Simulation summary

Formula & System & Theory & Remark & Result \\
\hline
conversion of surface-bound CH3OH to surface-bound CH3O and one H adatom on Rh(111) with acac preadsorbed at an areal density of 1.9 nm⁻² & 1.57 nm² cell, acac: acetylacetonate & harmonic transition-state theory on RPBE//rev-vdW-DF2 & the barrier may be too high, as the path starts above the reactants' lowest state & log10 of the forward rate constant in s⁻¹ (200 °C) 2.3; log10 of the forward rate constant in s⁻¹ (300 °C) 4.3; log10 of the forward rate constant in s⁻¹ (400 °C) 5.7; log10 of the backward rate constant in s⁻¹ (300 °C, per site at unit coverages) 4.8 \\
elementary step CHCHCHCHCHCH* → 2CHCHCH* on the Ir(100) surface & - & harmonic transition-state theory on RPBE//rev-vdW-DF2 & - & log10 of the forward rate constant in s⁻¹ (200 °C) 0.3; log10 of the forward rate constant in s⁻¹ (300 °C) 2.7; log10 of the forward rate constant in s⁻¹ (400 °C) 4.4; log10 of the backward rate constant in s⁻¹ (300 °C, per site at unit coverages) -1.8 \\
Ru(dmpd)2* → Ru(CH3C(CH)CHC(CH2)CH3)(dmpd)* + H* step on a ruthenium(10-15) surface precovered with 5.9 NH per nm² & 1.69 nm² cell, dmpd: 2,4-dimethylpentadienyl & harmonic transition-state theory on optB88-vdW//rev-vdW-DF2 & the same calculation in rev-vdW-DF2 missed its lab check on clean surfaces' barriers; the layer rearranges into a higher form than its reference, and a lower one may exist; the search may have missed a lower arrangement of the layer; may be too fast, as any rise to the separated fragments isn't counted & log10 of the forward rate constant in s⁻¹ (200 °C) 9.8; log10 of the forward rate constant in s⁻¹ (300 °C) 10.3; log10 of the forward rate constant in s⁻¹ (400 °C) 10.7; log10 of the reaction probability per collision from the gas (300 °C, if the layer doesn't block it) 0.0 \\
reaction Mo((CH3)3CN)Cl2* → Mo((CH3)3CN)Cl* + Cl* on Mo(110) & - & harmonic transition-state theory on r2SCAN+rVV10//rev-vdW-DF2 & the same calculation in rev-vdW-DF2 missed its lab check on barriers; a bond is so stretched that an adsorbate may be little more than its pieces; no saddle, as the path falls straight to the products & log10 of the forward rate constant in s⁻¹ (200 °C) 13.0; log10 of the forward rate constant in s⁻¹ (300 °C) 13.0; log10 of the forward rate constant in s⁻¹ (400 °C) 13.0 \\